A Ga atom (bonded to 4 O; 3.33 Å from the defect) at an O vacancy holding one H (charge -1; as H on metal; the missing O was bonded to 1 In and 2 Ga; nearest metals Ga at 1.9 Å, In at 2.0 Å, Ga at 2.5 Å, Zn at 2.7 Å and In at 3.1 Å) in amorphous multicomponent oxide with In, Ga and Zn cations in a mole ratio of 1:2:1 was studied in LAK on r2SCAN geometries (remark: such values missed their lab check; a learned potential made the glass; metals trap two of the electrons, and in HSE06 such forms are almost never as stable as charge +1; includes a lasting rearrangement of the glass), where its C_Q(⁷¹Ga) equals 18.2 MHz.

a ferroelectric Pca2_1 HfO2(001) film sandwiched between Ti-terminated TiN(111) electrodes under short-circuit conditions (8 cation planes thick, rock-salt TiN strained to fit the film, abrupt single-domain model, polarization counted from cubic fluorite, with 1/2 O added for each outermost cation at its top interface, polarized toward the top interface) was studied in RPBE on r2SCAN+rVV10 geometries (remark: not checked against measurements; includes any change in the interface's reconstruction), where its uncorrected oxygen incorporation energy at the stoichiometric interface with respect to O2 at 0 K equals -4.67 eV per O added.

Within HISS, a Ni-for-Mg substitution in rock-salt MgO (spin magnetic moments of 1 and 2 μB in charge states +1 and 0, respectively) (remark: such values missed their lab check) is found to have an E_rel (q = +1, from the q = 0 geometry) of 1.44 eV, a Huang–Rhys factor S for relaxation in charge state +1 from the geometry of charge state 0 of 21, an accepting-mode phonon energy ħΩ for charge state +1, along the +1/0 configuration coordinate of 63 meV, an E_rel (q = 0, from the q = +1 geometry) of 1.74 eV, a Huang–Rhys factor S for relaxation in charge state 0 from the geometry of charge state +1 of 25 and an accepting-mode phonon energy ħΩ for charge state 0, along the +1/0 configuration coordinate of 63 meV.

Within DFT (r2SCAN), C on O's site next to Nb on Hf's site in monoclinic HfO2 (P21/c) (charge -1, on the O site with 4 Hf at 2.14 to 2.25 Å) is found to have a Bader charge of one Hf atom 3.0 Å from the defect center of 2.57 e, an average Bader charge of 2 O atoms 3.2 Å from the defect center of -1.29 e, an average Bader charge of 2 O atoms 3.3 Å from the defect center of -1.29 e, a Bader charge of one O atom 3.4 Å from the defect center of -1.29 e, a Bader charge of one O atom 3.5 Å from the defect center of -1.35 e and a Bader charge of one O atom 3.7 Å from the defect center of -1.35 e.

wurtzite Al0.67Sc0.33N co-doped with Mg (4.17% of cation sites) and Hf (4.17% of cation sites) (cell relaxed to zero stress, single Al28Sc16Hf2Mg2N48 SQS, lowest-energy polarization inversion path found with no imposed uniformity, 48 f.u.) was studied in r2SCAN+rVV10, where its saddle-point volume per cation site equals 22.38 Å^3, its axial ratio c/a of the saddle-point configuration equals 1.251 and its calculated energy gap (at the transition state) equals 1.8 eV.

An added Ag atom in hexagonal WC (No. 187) (kick-out configuration on an C site) was studied in DFT (r2SCAN), where its net Bader charge of silver equals -0.41 e, its atomic magnetic moment of silver equals 0 μ_B, its V_rel equals 19.7 Å^3, its closest Ag-C contact equals 2.02 angstrom and its closest Ag-W contact equals 2.34 angstrom.

Within harmonic transition-state theory on rev-vdW-DF2, splitting of BH2OC(CH3)(CHC(CH3)(O))* on Rh(100) into co-product adsorbates acetylacetonate (acac*) and BH2* (acac: acetylacetonate) (remark: this method missed its lab check on barriers; a lower, chelated state may have been missed; further bonds break past the saddle) is found to have a log10 k_fwd (s⁻¹) at 200 °C of 4.8, a log10 k_fwd (s⁻¹) at 300 °C of 6.3 and a log10 k_fwd (s⁻¹) at 400 °C of 7.3.

an isolated Re adatom on the bare GaN(10-10) surface was studied in DFT (PBEsol) (remark: the same calculation in r2SCAN+rVV10 missed its lab check on barriers; the adatom is metastable, as it's lower once it enters or rearranges the surface; assumes that the spin changes freely along the path), where its hopping barrier along the easiest diffusion direction equals 1.214 eV and its activation energy for surface diffusion by hopping, second-lowest-barrier direction equals 2.780 eV.

Within r2SCAN+rVV10//rev-vdW-DF2, Ni(CO)4* → Ni(CO)3* + CO* on the (110) face of NiAl, Al/Ni-terminated, with 4.3 CO nm⁻² preadsorbed (0.94 nm² of surface per periodic cell) (remark: the same calculation in rev-vdW-DF2 missed its lab check on clean surfaces' barriers; an adsorbed state may be short-lived; it may split as it lands) is found to have a forward activation barrier from the adsorbed reactant of 0.00 eV.

Within ωB97M(2) with measured sublimation enthalpies, the reaction Ru(CH2CHCHCH2)(PhEt)(g) + 26/3 O3(g) → Ru(s) + 12 CO2(g) + 6 H2(g) + 2 H2O(g) (PhEt: ethylbenzene) (remark: the same calculation in ωB97M-V missed its lab check) is found to have a heat of reaction at 298 K (ΔH) of -70.68 eV.

An ordered monolayer of the thiol C12H26S (R-SH → RS* + ½ H2, R = dodecyl) on pristine (0001) facet of Re (coverage 4.36 molecules nm⁻², 2 per surface cell) was studied in optB88-vdW on rev-vdW-DF2 geometries (remark: not checked against measurements), where its reaction energy per molecule relative to the uncoated surface and gas-phase molecules (negative = favorable) equals -3.32 eV.

GaSb (F-43m) with a substitutional selenium concentration of 1.1×10²¹ cm⁻³ (6.25% of the antimony sublattice) (ordered doping with neutral centers, lattice parameters constrained to undoped r2SCAN+rVV10 values, excluding spin-orbit coupling) was studied in DFT (r2SCAN) (remark: not checked against measurements), where its retained spectral weight (unfolded band, Fermi surface) equals 63 %, its Se character of the band at the Fermi surface equals 6.9 % and its projected weight of the undoped band on the atom to be replaced, at the Fermi surface equals 3.3 %.

the reaction MoH2Cp2* → MoHCp2* + H* on Mo(321) precovered with 10.8 H per nm² (1.67 nm² of surface per periodic cell) was studied in harmonic transition-state theory on rev-vdW-DF2 (remark: this method missed its lab check on clean surfaces' barriers; may be too fast, as any rise to the separated fragments isn't counted), where its log10 of the unblocked reaction probability per gas-surface encounter at 300 °C (no blocking by the layer) equals 0.0.

Within r2SCAN+rVV10, NbN(100) + 1.3 H/nm² (adsorbed on the bare surface) (simulation cell with a 0.78 nm² cross-section parallel to the surface) is found to have a q_Nb from Bader analysis before modification, averaged over surface Nb that will bond to 1 added H of 1.81 e, a mean net atomic charge (Bader) after modification, surface Nb with 1 added H neighbors of 1.92 e, a dbb(Nb–N), mean over intact back bonds, before modification, surface Nb bonded to 1 added H of 2.190 angstrom and a dbb(Nb–N), mean over intact back bonds, after modification, surface Nb bonded to 1 added H of 2.235 angstrom.

Within hybrid DFT (HSE06), a Ga-for-Al substitution adjacent to a N-for-O substitution in theta-Al2O3 (minimum-energy configuration at every charge state) (remark: the supercell may bias an open shell's anisotropy; not checked against measurements) is found to have an ε(+1/0) − E_VBM at ΔV/V = -1.5% (hydrostatic) of 1.318 eV, an ε(+1/0) − E_VBM at ΔV/V = +1.5% (hydrostatic) of 1.365 eV, a (+1/0) charge transition level above the VBM at -2% biaxial strain in the (001) plane of 1.034 eV, a (+1/0) charge transition level above the VBM at +2% biaxial strain in the (001) plane of 1.606 eV, a Fermi level above EV at which the stable charge state changes between +1 and 0, at -1% strain under uniaxial stress along [100] of 1.236 eV and a Fermi level above EV at which the stable charge state changes between +1 and 0, at +1% strain under uniaxial stress along [100] of 1.443 eV.

Interstitial Pt diffusion in rutile GeO2 (No. 136) (path: the lowest for long-range travel along one line, charge +2) was studied in DFT (r2SCAN) (remark: a rival form or path lies close; not checked against measurements), where its migration barrier at a hydrostatic volumetric strain of -1.5% equals 1.619 eV, its migration barrier at a hydrostatic volumetric strain of +1.5% equals 1.600 eV, its Em at +2% biaxial (001) in-plane strain equals 0.939 eV, its activation energy for migration in the most favorable orientation, uniaxially stressed along [100] to -1% strain equals 1.688 eV and its activation energy for migration in the most favorable orientation, uniaxially stressed along [100] to +1% strain equals 1.545 eV.

Within rev-vdW-DF2, the band of the Hf-O stretch of OH bonded to Hf (the higher in wavenumber of 2 such; one mode per cell) at the reacting site after the step O-HfCl2(OH)* + H2O → O-HfCl(OH)2* + HCl (earlier: HfCl4 binds at O-H and loses Cl as HCl, then H2O replaces the grafted group's Cl with OH, releasing HCl) on α-cristobalite SiO2(101) slab bearing 4.9 single silanols (≡Si-OH) per square nanometer of surface (cell covering 1.6 square nanometres) (remark: such values missed their lab check in r2SCAN+rVV10; the product may have lower forms; less sure, as it couples to atoms that were held) is found to have a harmonic frequency of 700 1/cm.

Within r2SCAN+rVV10, (001)-oriented polar orthorhombic HfO2 (space group Pca2_1) between short-circuited (110)-oriented molybdenum electrodes (8 cation planes thick, bcc Mo strained to fit the film, abrupt single-domain model, polarization counted from cubic fluorite, polarized from bottom to top, with one O moved from the film's outermost layer into the electrode at the bottom interface, one per 79 Å², neutral cell, planes counted from the interface that the polarization points away from) (remark: not checked against measurements) is found to have a band shift ΔE in cation layer 7 (defective minus pristine, Fermi levels aligned) of -0.02 eV and a band shift ΔE in cation layer 8 (defective minus pristine, Fermi levels aligned) of 0.00 eV.

Ag migration by the vacancy mechanism in VN (P-6m2) (on V's site, paired with a vacancy of V) was studied in RPBE on r2SCAN geometries (remark: the same calculation in r2SCAN missed its lab check; a structure wasn't relaxed in its final electronic state), where its activation energy of diffusion at a fixed vacancy concentration equals 2.18 eV.

Within LAK on r2SCAN geometries, an O atom (bonded to 2 Ga and 1 Zn; 3.17 Å from the defect) at interstitial H (charge -1; as a hydroxyl; nearest metals Zn at 2.3 Å, Ga at 2.3 Å, Ga at 2.4 Å, Ga at 2.7 Å and Ga at 3.0 Å) in amorphous Ga-Zn-O with Ga:Zn = 5:1 (remark: such values missed their lab check; a learned potential made the glass; metals trap two of the electrons; includes a lasting rearrangement of the glass) is found to have a ¹⁷O C_Q of 2.54 MHz.

Within PBE0-D3(BJ) on r2SCAN+rVV10 geometries, the reaction Si-O + NH3 → Si-NH2 + H-O of one molecule with one Si-O bond in amorphous phase of Hf2Si2O5N2 (single Si–O bond (1.59 Å) selected for a low-lying transition state, with the Si under attack coordinated by 3 O + 1 N and the leaving O coordinated by 1 Si + 1 Hf, angle to the bond 132°) (remark: barely checked against measurements; a learned potential made the glass; other bonds change too; probably about 0.2 eV too low, to judge by coupled cluster on molecules; the search is unsure in glasses with a metal; the highest of 3 saddles) is found to have an energy of the activated complex relative to the free gas and the bare glass of 0.43 eV.

Au on Sb's site in orthorhombic Sb2Se3 (Pnma) (on the 4c site with 6 Se neighbours at a mean 2.95 Å) was studied in hybrid DFT (HSE06) (remark: a charge may not be stable), where its highest stable charge q equals 4 e.

Within HSE06 on r2SCAN geometries, a Ga atom (bonded to 4 O; 3.79 Å from the defect) at an O vacancy holding one H (charge -1; as H on metal; the missing O was bonded to 2 Ga and 1 Zn; nearest metals Zn at 1.7 Å, Ga at 1.9 Å, Zn at 2.5 Å, Zn at 3.0 Å and Ga at 3.1 Å) in amorphous Ga-Zn-O with Ga:Zn = 1:1 (remark: such values missed their lab check; a learned potential made the glass; metals trap two of the electrons; includes a lasting rearrangement of the glass; the sign means little, as η is near 1) is found to have a C_Q(⁷¹Ga) of -19.0 MHz.

Te on Si's site next to interstitial H in diamond cubic Si (Fd-3m) (in its lowest form at each charge) was studied in DD-r2SCAN, where its relaxation volume in charge state +1 with the Fermi level at the valence band maximum equals 16.3 Å^3, its relaxation volume ΔV_rel of the +1 charge state, Fermi energy at the conduction band edge equals 13.5 Å^3, its gradient of formation energy against tensile biaxial strain, (001) plane, charge +1, p-type limit (EF at VBM) equals -127 meV/%, its dE_f/dε for uniaxial stress ∥ [110] (ε > 0 in tension, q = +1, EF = E_VBM, min. over orientations) equals -71 meV/% and its maximum strain derivative of the defect formation energy over orientations, uniaxial tension along [110], charge state +1, Fermi level at the VBM equals -48 meV/%.

Within r2SCAN-D4/SMD//B3LYP-D4, the aqueous cleavage of the Si-C bond of SiF3-CH2NH2 (a cluster model of a low-k film, as made or after a plasma) by OH⁻ (microsolvated by 3 extra waters, 1 mol/L etchant, associative route) (remark: this method missed its lab check) is found to have an effective activation Gibbs energy at 25 °C (maximum rise above the lowest preceding minimum, reactants included) of 105.3 kJ/mol and a decadic logarithm of the Eyring–Polanyi rate per bond in s⁻¹ at 25 °C with etchant at 1 mol dm⁻³ of -5.6.

the H2SO5-driven aqueous oxidation of the Si-C bond of the cluster Si(OH)2F-CH2SiH3, modelling SiC or SiCO (+3 explicit H2O, [preassociated etchant] = 1 M, stepwise oxidation) was studied in ωB97M-V/SMD//B3LYP-D4 (remark: this method missed its lab check; probably too high, as this functional overestimates saddles with a long O-O bond), where its gas-phase electronic contribution to the activation free energy at 25 °C equals 61.8 kJ/mol, its implicit solvation contribution to the free energy barrier at 25 °C equals 19.7 kJ/mol, its zero-point energy contribution to the Gibbs free energy of activation at 25 °C equals 0.3 kJ/mol, its thermal contribution to the activation enthalpy (excluding zero-point energy) at 25 °C equals -3.9 kJ/mol and its entropy correction (-TΔS) to the Gibbs activation energy at 25 °C equals 63.1 kJ/mol.

Within DFT (r2SCAN), an O atom (bonded to 4 Zn; 2.93 Å from the defect) at an O vacancy (charge 0; the missing O was bonded to 4 Zn; nearest metals Zn at 1.2 Å, Zn at 1.5 Å, Zn at 2.6 Å, Zn at 3.0 Å and Zn at 3.0 Å) in amorphous In-Zn-O with In:Zn = 1:3 (remark: not checked against measurements; a learned potential made the glass; it may ionize in a larger cell; includes a lasting rearrangement of the glass; with the core hole its sign may differ) is found to have an O 1s BE shift (initial state only) vs. mean O BE of the defect-free film of -0.07 eV and an initial-state ΔBE(O 1s) vs. the same atom without the defect of 0.04 eV.

Rh on Sb's site in BiSbTe3 (P2/m) (an ordered alloy) was studied in DD-RSH-CAM (remark: this method missed its lab check), where its single stable charge state of the dopant equals 0.00 e.

Within PBEsol on r2SCAN geometries, a lattice O atom given an initial recoil energy in InGaZnO4 (layered, Ga/Zn ordered, cell edges b < a < c, bound to 1 Ga and 3 In, 182 atoms in the cell, 0 K, PKA direction [-1 0.49 -0.37] (60° from the nearest bond direction), aimed 0.8 Å wide of the Zn atom 3.7 Å ahead, one 20.6 eV recoil trajectory) (remark: not checked against measurements; may be off, as a trajectory didn't conserve energy well; may depend on the k-points and the cell's size) is found to have a maximum potential energy along the trajectory relative to the perfect crystal of 14.78 eV.

Within BEEF-vdW on rescaled rev-vdW-DF2 geometries, F_ad on TiSi(210) (mixed Si/Ti termination) (axes b < c < a, 1.0 F atoms/nm², most stable site) (remark: the same calculation in rev-vdW-DF2 missed its lab check on pure metals) is found to have an E_ads(F) with μ_F = E(HF, g) − ½ E(H2, g), negative if exothermic of -1.47 eV.

A Fe-for-Hf substitution in hafnon (HfSiO4) (charge +1, spin 7/2, about C1 symmetry, nucleus: Hf with 8 O at 2.06 to 2.30 Å, 3.84 Å from the atom with the most spin) was studied in PBEsol on HSE06 geometries (remark: not a gapped ground state in this method), where its Voronoi spin population of the atom equals -0.006 electrons.

Within PBEsol ΔSCF on r2SCAN geometries, a Mg-for-Ga substitution adjacent to a P vacancy defect in zinc-blende GaP (charge +2, atom: Ga with 3 P at 2.29 to 2.30 Å, 2.9 Å from the defect) (remark: such values missed their lab check, which had only other elements; one k-point can split like atoms by about 0.3 eV; less sure, as charge may have moved towards the hole) is found to have a Ga 2p binding energy shift with respect to the pristine bulk of 1.03 eV.